Simulation summary

CuNi3Sn3 in Cm, No. 8 by PBEsol+DMFT => largest paramagnetic-state d-shell local moment at long times 0.045 μB, maximum short-time (τ = 0) d-shell moment 0.964 μB, m*/m_band 1.195
TaPd2Al in P63/mmc by PBEsol+DMFT => largest paramagnetic-state d-shell local moment at long times 0.021 μB, maximum short-time (τ = 0) d-shell moment 0.810 μB, m*/m_band 1.017
CoRuNi2 in Pmm2, P4mm order by PBEsol+DMFT => largest paramagnetic-state d-shell local moment at long times 0.517 μB, maximum short-time (τ = 0) d-shell moment 1.575 μB, m*/m_band 1.829
Fe3Co3Pd2 in P4mm, No. 99 by PBEsol+DMFT => largest paramagnetic-state d-shell local moment at long times 2.613 μB, maximum short-time (τ = 0) d-shell moment 2.820 μB
LaCoSn in P4/nmm, No. 129 by PBEsol+DMFT => largest paramagnetic-state d-shell local moment at long times 0.692 μB, maximum short-time (τ = 0) d-shell moment 1.540 μB, m*/m_band 2.312
RuPtAg2Al4 in P4mm, No. 99 by PBEsol+DMFT => largest paramagnetic-state d-shell local moment at long times 0.047 μB, maximum short-time (τ = 0) d-shell moment 1.353 μB, m*/m_band 1.025
Sc2FeCo3 in R-3m, No. 166, (0001)-plane biaxial strain: -0.8% by PBEsol+DMFT => largest paramagnetic-state d-shell local moment at long times 1.143 μB, maximum short-time (τ = 0) d-shell moment 2.039 μB, m*/m_band 2.024
CrIr2 in Cmcm, No. 63 by PBEsol+DMFT => largest paramagnetic-state d-shell local moment at long times 0.225 μB, maximum short-time (τ = 0) d-shell moment 2.050 μB, m*/m_band 1.152
Ti2CrIr2CuGa2 in P-4m2, No. 115, +0.5% [100] uniaxial strain by PBEsol+DMFT => largest paramagnetic-state d-shell local moment at long times 1.447 μB, maximum short-time (τ = 0) d-shell moment 2.382 μB, m*/m_band 2.135
MgMn4Se2Te3 in I-4m2, No. 119 by PBEsol+DMFT => largest paramagnetic-state d-shell local moment at long times 4.823 μB, maximum short-time (τ = 0) d-shell moment 4.841 μB
Nb2HfO6 in C2/c by PBEsol+DMFT => largest paramagnetic-state d-shell local moment at long times 0.090 μB, maximum short-time (τ = 0) d-shell moment 1.419 μB
NiPd8In5 in Amm2, No. 38 by PBEsol+DMFT => largest paramagnetic-state d-shell local moment at long times 0.358 μB, maximum short-time (τ = 0) d-shell moment 1.018 μB, m*/m_band 1.410
ZnNi5 in Cmmm, No. 65, at the lattice parameters of MgNi5 by PBEsol+DMFT => largest paramagnetic-state d-shell local moment at long times 0.279 μB, maximum short-time (τ = 0) d-shell moment 1.018 μB, m*/m_band 2.182
Mn2CoGe in F-43m, No. 216, at 16 GPa by PBEsol+DMFT => largest paramagnetic-state d-shell local moment at long times 2.739 μB, maximum short-time (τ = 0) d-shell moment 3.070 μB
Co3P4 in Immm, No. 71 by PBEsol+DMFT => largest paramagnetic-state d-shell local moment at long times 0.157 μB, maximum short-time (τ = 0) d-shell moment 1.378 μB, m*/m_band 1.285
MgCdNi4Ga2 in Cmmm, No. 65 by PBEsol+DMFT => largest paramagnetic-state d-shell local moment at long times 0.070 μB, maximum short-time (τ = 0) d-shell moment 0.929 μB, m*/m_band 1.298
Ti5Co4Al in P4/mmm, -3% biaxial strain in the (110) plane by PBEsol+DMFT => largest paramagnetic-state d-shell local moment at long times 0.410 μB, maximum short-time (τ = 0) d-shell moment 1.659 μB, m*/m_band 1.473
Pt5PdCo6 in Immm, +0.8% biaxial strain in the (001) plane by PBEsol+DMFT => largest paramagnetic-state d-shell local moment at long times 1.382 μB, maximum short-time (τ = 0) d-shell moment 1.834 μB, m*/m_band 3.199
CoPt6Mn5 in Cmmm, No. 65 by PBEsol+DMFT => largest paramagnetic-state d-shell local moment at long times 3.828 μB, maximum short-time (τ = 0) d-shell moment 3.949 μB
C4H10Br2CuN10 in P-1, No. 2, at 2 GPa by PBEsol+DMFT => largest paramagnetic-state d-shell local moment at long times 0.660 μB, maximum short-time (τ = 0) d-shell moment 0.834 μB
SrV2MoO8 in C2/m, -2.25% biaxial strain in the (010) plane by PBEsol+DMFT => largest paramagnetic-state d-shell local moment at long times 1.417 μB, maximum short-time (τ = 0) d-shell moment 1.972 μB
CrGeAl2 in I4/mmm, No. 139 by PBEsol+DMFT => largest paramagnetic-state d-shell local moment at long times 1.828 μB, maximum short-time (τ = 0) d-shell moment 2.568 μB
Fe6AlSnC2 in I4/mmm, No. 139 by PBEsol+DMFT => largest paramagnetic-state d-shell local moment at long times 0.876 μB, maximum short-time (τ = 0) d-shell moment 1.924 μB, m*/m_band 2.315
TiMoCu4Ag2 in P-4m2, No. 115 by PBEsol+DMFT => largest paramagnetic-state d-shell local moment at long times 2.532 μB, maximum short-time (τ = 0) d-shell moment 2.981 μB